DFT results

Calculations on Sn2GeSi5 in #156 (+0.8% biaxial strain in the (0001) plane) with HSE06 (remark: without LO-TO splitting) yield a highest optical phonon frequency at Γ of 467 cm-1.
With MACE-MPA-0 (machine-learned potential), we obtain for WMo2Cr in #216 a volume of 14.8 Å³ per atom.
Calculations on B19 MoPt (+1% uniaxial strain along [001], other dimensions held) with LAK yield a D(E) averaged from about 0.2 eV below to about 0.2 eV above EF of 0.581 states/eV per atom, a mean Fermi velocity ⟨vF⟩ of 4.464 10⁵ m/s, a ΔE vs. the undeformed cell of 2.109 meV/atom and a longitudinal stress in uniaxial tension (+) or compression (−) of 4.506 GPa.
Calculations on red ZnP2 (+4.5% shear strain between [001] and [100]) with PBEsol (remark: without LO-TO splitting) yield a highest optical phonon frequency at Γ of 476 cm-1.
With PBEsol, we obtain for Cd4HgSeTe4 in #82 (remark: without LO-TO splitting) a highest optical phonon frequency at Γ of 174 cm-1.
With r2SCAN, we obtain for Mg2Si2P3Sb in C2 (remark: doubtful) an average ε∞ of 8.766 and a static refractive index n(0) averaged over directions of 2.961.
With r2SCAN, we obtain for Mg2ZrLi in P4/mmm (on the lattice of Mg2ZrCu) a calculated band gap of 0.00 eV.
Calculations on TiW5Sb2 in #115 with MACE-MPA-0 (machine-learned potential) yield an elastic stiffness c44 of 49.78 GPa, a Poisson's ratio (Voigt–Reuss–Hill average) of 0.397, a polycrystalline longitudinal sound velocity of 5.123 km/s, a polycrystalline shear wave velocity of 2.121 km/s and a Debye temperature derived from elastic moduli of 278.6 K.